DFT results

compound  space group  system  theory  film refractive index at 365 nm  imaginary refractive index k of the film at 365 nm
Nb4CrSi3  I4/mcm  gap: HSE06, wavelength: 365, period: 100, width: 30, height: 150  PBEsol, with independent particles  2.93  2.88
Mn4Co5Ga  R-3m  gap: HSE06, wavelength: 365, period: 100, width: 30, height: 150  r²SCAN, with independent particles  2.93  3.33